| compound | space group | method | formation energy from the elements [eV per atom] |
|---|---|---|---|
| C$_{25}$H$_{28}$O$_{4}$ | P1, no. 1 | r2SCAN+rVV10 | -0.19 |